Simulation summary

When the (001) surface of Ir2Si [Pnma] (11.5 Å film) is calculated with DFT-LDA (remark: doubtful: it includes the strain energy of another functional's geometry), the surface energy γ is 2.49 J/m².

We ran r2SCAN meta-GGA on the Cu3Sn(111) surface [Pm-3m, No. 221] (slab thickness = 8.8 Å) and found that its surface energy γ is 0.83 J/m².

When the CaLa4Au5(110) surface [P4/mmm, No. 123] (slab thickness = 10.4 Å) is calculated with optB88-vdW (remark: doubtful: it includes the strain energy of another functional's geometry), the surface energy γ is 1.03 J/m².

We ran HSE06 hybrid DFT on the MgAg2SiSSe3(010) surface [Cm, No. 8] (slab thickness = 4.1 Å) and found that its surface energy γ is 0.35 J/m².

When the Sr2Cu2CoO2Se2(100) surface [I4/mmm, No. 139] (slab thickness = 3.9 Å) is calculated with DFT (PBEsol), the surface energy γ is 0.76 J/m².

We ran r2SCAN meta-GGA on the (111) surface of Mg2Rh6C [Fm-3m] (18.1 Å film) and found that its surface energy γ is 1.99 J/m².

When the CdHg3S2Te2(11-20) surface [R3m, No. 160] (slab thickness = 6.6 Å) is calculated with HISS (remark: doubtful: it includes the strain energy of another functional's geometry), the surface energy γ is 0.19 J/m².

When the Pt2PdSn6(10-10) surface [P-3m1, No. 164] (slab thickness = 3.9 Å) is calculated with DFT-LDA (remark: doubtful: it includes the strain energy of another functional's geometry), the surface energy γ is 1.02 J/m².

We ran HSE06 hybrid DFT on the YCo4Sn2Ge4(100) surface [I-42m, No. 121] (slab thickness = 9.8 Å) (remark: doubtful: it includes the strain energy of another functional's geometry) and found that its surface energy γ is 1.60 J/m².

When the (010) surface of Ca3Pd2Sn3 [C2/m] (6.9 Å film) is calculated with PET-OMAD-S (machine-learned potential), the surface energy γ is 1.03 J/m².

We ran SevenNet-0 (machine-learned potential) on the ScAgZnAl(110) surface [F-43m, No. 216] (slab thickness = 4.5 Å) and found that its surface energy γ is 1.03 J/m².

We ran r2SCAN meta-GGA on the (11-20) surface of RbScGeCl6 [P312] (13.3 Å film) and found that its surface energy γ is 0.14 J/m².

When the YHOSe(100) surface [P2_1/m, No. 11] (slab thickness = 5.1 Å) is calculated with SevenNet-l3i5+D3(BJ) (machine-learned potential), the surface energy γ is 0.59 J/m².

We ran HSE06 hybrid DFT on the NbRu2Fe(110) surface [P4/mmm, No. 123] (slab thickness = 11.0 Å) (remark: doubtful: it includes the strain energy of another functional's geometry) and found that its surface energy γ is 2.57 J/m².

We ran DFT (PBEsol) on the Cs2PoAt6(111) surface [Fm-3m, No. 225] (slab thickness = 6.9 Å) and found that its surface energy γ is 0.07 J/m².

We ran r2SCAN meta-GGA on the KFe2Se3(110) surface [Cmcm, No. 63] (slab thickness = 6.9 Å) (remark: doubtful: it includes the strain energy of another functional's geometry) and found that its surface energy γ is 0.13 J/m².